First-principles data

| crystal | system | functional | remark | result |
|---|---|---|---|---|
| amorphous phase of In-Ga-Zn-O with 4:2:3 cation stoichiometry | O atom (bonded to 1 In and 2 Ga at 1.85 to 2.05 Å), defect-free, quenched sample 1 | DFT (r2SCAN) | such values missed their lab check; a learned potential made the glass | quadrupole coupling C_Q of ¹⁷O 5.78 MHz; field-gradient asymmetry η 0.16 |
| InGaZnO₄ in the amorphous phase | O atom (bonded to 3 In; 3.17 Å from the defect) at an O vacancy (charge +2; the missing O was bonded to 3 In and 1 Zn; nearest metals In at 2.1 Å, Zn at 2.2 Å, In at 2.4 Å, In at 2.9 Å and Ga at 3.0 Å) | LAK on r2SCAN geometries | such values missed their lab check; a learned potential made the glass | quadrupole coupling C_Q of ¹⁷O 5.24 MHz |
| Ga₂O₃ in the amorphous phase | O atom (neighbours Ga at 1.78 Å (which has 4 O), Ga at 1.81 Å (4 O); 3.04 Å from the defect) at an O vacancy holding one H (charge -1; as H on metal; the missing O was bonded to 3 Ga; nearest metals Ga at 1.1 Å, Ga at 1.6 Å, Ga at 2.5 Å, Ga at 3.1 Å and Ga at 3.4 Å) | LAK on r2SCAN geometries | such values missed their lab check; a learned potential made the glass; metals trap two of the electrons, and in HSE06 such forms are almost never as stable as charge +1; the sign means little, as η is near 1 | quadrupole coupling C_Q of ¹⁷O 4.94 MHz; field-gradient asymmetry η 0.94 |
| amorphous GaZnO_x (Ga/Zn = 1/5) | O atom (bonded to 4 Zn; 3.97 Å from the defect) at interstitial H (charge -1; as a hydroxyl; nearest metals Zn at 2.4 Å, Zn at 2.4 Å, Zn at 2.6 Å, Zn at 2.6 Å and Zn at 3.3 Å) | LAK on r2SCAN geometries | such values missed their lab check; a learned potential made the glass; it may ionize in a larger cell; metals trap two of the electrons, and in HSE06 such forms are almost never as stable as charge +1; includes a lasting rearrangement of the glass; the sign means little, as η is near 1 | quadrupole coupling C_Q of ¹⁷O 2.12 MHz |
| amorphous In-Ga-Zn oxide (In:Ga:Zn = 1:2:1) | O atom (bonded to 1 In and 2 Ga at 1.84 to 2.13 Å), defect-free, quenched sample 2 | DFT (r2SCAN) | such values missed their lab check; a learned potential made the glass | quadrupole coupling C_Q of ¹⁷O 4.36 MHz; field-gradient asymmetry η 0.29 |
| amorphous In-Zn oxide (In:Zn = 1:3) | O atom (neighbours In at 2.11 Å (which has 5 O), In at 2.16 Å (6 O), In at 2.23 Å (6 O), Zn at 2.26 Å (4 O), Zn at 2.34 Å (5 O); 2.33 Å from the defect) at interstitial H (charge -1; as H on metal; nearest metals Zn at 1.7 Å, Zn at 1.7 Å, In at 2.6 Å, Zn at 2.8 Å and Zn at 3.0 Å) | LAK on r2SCAN geometries | such values missed their lab check; a learned potential made the glass; usually not the lowest form at this charge; includes a lasting rearrangement of the glass | quadrupole coupling C_Q of ¹⁷O -1.62 MHz; field-gradient asymmetry η 0.51 |
| amorphous GaZnO_x (Ga/Zn = 5/1) | O atom (neighbours Ga at 1.82 Å (which has 4 O), Ga at 1.83 Å (4 O), Zn at 2.11 Å (5 O); 2.65 Å from the defect) at an O vacancy (charge +2; the missing O was bonded to 3 Ga; nearest metals Ga at 2.3 Å, Ga at 2.3 Å, Ga at 2.6 Å, Ga at 2.8 Å and Ga at 3.5 Å) | DFT (r2SCAN) | such values missed their lab check; a learned potential made the glass | quadrupole coupling C_Q of ¹⁷O 5.35 MHz; field-gradient asymmetry η 0.65 |
| amorphous phase of In-Ga-Zn-O with 1:3:2 cation stoichiometry | O atom (bonded to 2 Ga and 1 Zn; 2.86 Å from the defect) at interstitial H (charge -1; as a hydroxyl; nearest metals Ga at 2.3 Å, Zn at 2.5 Å, Ga at 2.8 Å, Zn at 2.8 Å and Ga at 2.9 Å) | DFT (r2SCAN) | such values missed their lab check; a learned potential made the glass; metals trap two of the electrons, and in HSE06 such forms are almost never as stable as charge +1 | quadrupole coupling C_Q of ¹⁷O 4.98 MHz; field-gradient asymmetry η 0.70 |
| amorphous In2O3 | O atom (bonded to 4 In; to 3 In without the defect; 3.36 Å from the defect) at interstitial H (charge -1; as a hydroxyl; nearest metals In at 2.2 Å, In at 2.4 Å, In at 2.5 Å, In at 3.0 Å and In at 3.4 Å) | DFT (r2SCAN) | such values missed their lab check; a learned potential made the glass; it may ionize in a larger cell; metals trap two of the electrons, and in HSE06 such forms are almost never as stable as charge +1; the sign means little, as η is near 1 | quadrupole coupling C_Q of ¹⁷O 1.94 MHz; field-gradient asymmetry η 0.93 |
| amorphous GaZnO_x (Ga/Zn = 1/1) | O atom (bonded to 2 Ga and 1 Zn; 3.05 Å from the defect) at an O vacancy (charge +2; the missing O was bonded to 1 Ga and 3 Zn; nearest metals Ga at 2.1 Å, Zn at 2.2 Å, Zn at 2.2 Å, Zn at 2.2 Å and Ga at 3.0 Å) | HSE06 on r2SCAN geometries | such values missed their lab check; a learned potential made the glass; includes a lasting rearrangement of the glass | quadrupole coupling C_Q of ¹⁷O 5.69 MHz |
| amorphous In-Ga-Zn oxide (In:Ga:Zn = 4:1:1) | O atom (bonded to 3 In and 1 Zn at 2.05 to 2.25 Å), defect-free, quenched sample 1 | r2SCAN with semicore states | such values missed their lab check; a learned potential made the glass | quadrupole coupling C_Q of ¹⁷O 0.99 MHz |
| amorphous In-Ga-Zn oxide (In:Ga:Zn = 10:1:1) | O atom (bonded to 3 In; 3.74 Å from the defect) at an O vacancy (charge +2; the missing O was bonded to 3 In; nearest metals In at 1.9 Å, In at 2.2 Å, In at 2.6 Å, In at 3.5 Å and In at 3.7 Å) | LAK on r2SCAN geometries | such values missed their lab check; a learned potential made the glass; the structure isn't a minimum in HSE06; includes a lasting rearrangement of the glass | quadrupole coupling C_Q of ¹⁷O 3.56 MHz |
| amorphous InGaO_x (In/Ga = 2/1) | O atom (bonded to 2 In and 1 Ga at 1.84 to 2.15 Å), defect-free, quenched sample 1 | LAK on r2SCAN geometries | such values missed their lab check; a learned potential made the glass | quadrupole coupling C_Q of ¹⁷O 3.25 MHz |
| amorphous InZnO_x (In/Zn = 1/5) | O atom (bonded to 4 Zn; 2.57 Å from the defect) at an O vacancy holding one H (charge +1; as H on metal; the missing O was bonded to 4 Zn; nearest metals Zn at 1.8 Å, Zn at 1.8 Å, Zn at 2.4 Å, Zn at 2.9 Å and Zn at 3.1 Å) | DFT (r2SCAN) | such values missed their lab check; a learned potential made the glass | quadrupole coupling C_Q of ¹⁷O 2.65 MHz; field-gradient asymmetry η 0.64 |
| amorphous phase of In-Ga-Zn-O with 1:1:4 cation stoichiometry | O atom (bonded to 1 Ga and 2 Zn; 3.08 Å from the defect) at an O vacancy (charge 0; the missing O was bonded to 1 In, 1 Ga and 1 Zn; nearest metals In at 1.9 Å, Zn at 2.0 Å, Ga at 2.0 Å, Zn at 3.2 Å and Zn at 3.3 Å) | HSE06 on r2SCAN geometries | such values missed their lab check; a learned potential made the glass; it may ionize in a larger cell | quadrupole coupling C_Q of ¹⁷O 5.48 MHz |
| amorphous phase of In-Ga-Zn-O with 2:1:1 cation stoichiometry | O atom (bonded to 1 In, 1 Ga and 1 Zn at 1.80 to 2.12 Å), defect-free, quenched sample 6 | HSE06 on r2SCAN geometries | such values missed their lab check; a learned potential made the glass | quadrupole coupling C_Q of ¹⁷O 5.46 MHz |
| amorphous InGaO_x (In/Ga = 3/1) | O atom (bonded to 3 In and 1 Ga; 3.70 Å from the defect) at interstitial H (charge -1; as H on metal; nearest metals In at 1.8 Å, In at 1.9 Å, Ga at 2.8 Å, Ga at 3.2 Å and In at 3.5 Å) | HSE06 on r2SCAN geometries | such values missed their lab check; a learned potential made the glass; usually not the lowest form at this charge | quadrupole coupling C_Q of ¹⁷O 3.03 MHz |
| amorphous In-Ga-Zn oxide (In:Ga:Zn = 1:3:6) | O atom (bonded to 1 In and 3 Zn at 1.89 to 2.22 Å), defect-free, quenched sample 3 | HSE06 on r2SCAN geometries | such values missed their lab check; a learned potential made the glass | quadrupole coupling C_Q of ¹⁷O 1.90 MHz |
| amorphous In-Ga-Zn oxide (In:Ga:Zn = 1:1:2) | O atom (bonded to 1 In, 1 Ga and 1 Zn at 1.80 to 2.08 Å), defect-free, quenched sample 2 | DFT (r2SCAN) | such values missed their lab check; a learned potential made the glass | quadrupole coupling C_Q of ¹⁷O 5.20 MHz; field-gradient asymmetry η 0.28 |
| amorphous phase of In-Ga-Zn-O with 5:1:6 cation stoichiometry | O atom (bonded to 2 In and 1 Ga; 3.64 Å from the defect) at interstitial H (charge -1; as a hydroxyl; nearest metals Zn at 2.5 Å, In at 2.6 Å, In at 2.6 Å, Ga at 2.7 Å and Zn at 2.9 Å) | LAK on r2SCAN geometries | such values missed their lab check; a learned potential made the glass; it may ionize in a larger cell; metals trap two of the electrons, and in HSE06 such forms are almost never as stable as charge +1 | quadrupole coupling C_Q of ¹⁷O 4.31 MHz |
| amorphous phase of In-Ga-Zn-O with 3:1:1 cation stoichiometry | O atom (bonded to 3 In and 1 Zn; 3.58 Å from the defect) at interstitial H (charge -1; as a hydroxyl; nearest metals Zn at 2.5 Å, Ga at 2.5 Å, Zn at 2.5 Å, In at 2.6 Å and In at 2.8 Å) | HSE06 on r2SCAN geometries | such values missed their lab check; a learned potential made the glass; it may ionize in a larger cell; metals trap two of the electrons, and in HSE06 such forms are almost never as stable as charge +1; includes a lasting rearrangement of the glass; the sign means little, as η is near 1 | quadrupole coupling C_Q of ¹⁷O 2.69 MHz |
| amorphous InGaO_x (In/Ga = 1/1) | O atom (bonded to 1 In and 2 Ga; to 2 In and 2 Ga without the defect; 3.39 Å from the defect) at interstitial H (charge +1; as a hydroxyl; nearest metals In at 2.7 Å, In at 2.7 Å, In at 2.7 Å, Ga at 3.0 Å and In at 3.3 Å) | DFT (r2SCAN) | such values missed their lab check; a learned potential made the glass | quadrupole coupling C_Q of ¹⁷O 5.09 MHz; field-gradient asymmetry η 0.15 |
| amorphous phase of In-Ga-Zn-O with 3:1:2 cation stoichiometry | O atom (bonded to 3 In at 1.99 to 2.19 Å), defect-free, quenched sample 4 | DFT (r2SCAN) | such values missed their lab check; a learned potential made the glass | quadrupole coupling C_Q of ¹⁷O -5.13 MHz; field-gradient asymmetry η 0.88 |
| amorphous GaZnO_x (Ga/Zn = 2/1) | O atom (bonded to 3 Ga; 3.30 Å from the defect) at an O vacancy holding one H (charge +1; as H on metal; the missing O was bonded to 3 Ga; nearest metals Ga at 1.8 Å, Ga at 2.0 Å, Ga at 2.3 Å, Zn at 3.2 Å and Ga at 3.3 Å) | HSE06 on r2SCAN geometries | such values missed their lab check; a learned potential made the glass | quadrupole coupling C_Q of ¹⁷O 4.65 MHz |